Formula; Symmetry; Functional; Mean electron mass [electron masses]
CaCl6CsU; P-31c; r²SCAN+U; 11.00